DFT results

* HfTi2MoN2 (hafnium titanium molybdenum nitride) (space group C2, No. 5): r2SCAN meta-GGA (remark: doubtful: the cell and its end members may not have kept one structure) energy of mixing from Ti3MoN2 and Hf3MoN2 in the Imm2 structure 0.433 meV/atom